DFT results

3C-silicon carbide, Rh_Si center, in its lowest form at each charge | HSE (remark: not checked against measurements) | hydrostatic strain-induced shift in formation energy for charge state q = +1 at ΔV/V = -1.5%, with E_F at the valence band maximum: 91 meV | hydrostatic strain-induced shift in formation energy for charge state q = +1 at ΔV/V = +1.5%, with E_F at the valence band maximum: -87 meV | formation energy relative to the unstrained crystal at -2% biaxial strain in the (001) plane, most stable orientation, defect charge +1, Fermi energy at the valence band edge: 242 meV | formation energy relative to the unstrained crystal at +2% biaxial strain in the (001) plane, most stable orientation, defect charge +1, Fermi energy at the valence band edge: -7 meV | change in defect formation energy at -1% strain under uniaxial stress along [110] for charge state +1, most favorable orientation, Fermi level at the VBM: 110 meV | change in defect formation energy at +1% strain under uniaxial stress along [110] for charge state +1, most favorable orientation, Fermi level at the VBM: -2 meV
w-aluminum nitride, (N_i–N_i) defect complex, in its lowest form at each charge | HSE (remark: not checked against measurements) | hydrostatic strain-induced shift in formation energy for charge state q = 0 at ΔV/V = -1.5%: 360 meV | hydrostatic strain-induced shift in formation energy for charge state q = 0 at ΔV/V = +1.5%: -350 meV | change in defect formation energy at -2% biaxial strain in the (001) plane for charge state 0: 675 meV | change in defect formation energy at +2% biaxial strain in the (001) plane for charge state 0: -649 meV | formation energy at -1% strain under [100] uniaxial stress relative to the unstrained crystal, charge state 0, energetically most favourable orientation: 16 meV | formation energy at +1% strain under [100] uniaxial stress relative to the unstrained crystal, charge state 0, energetically most favourable orientation: -168 meV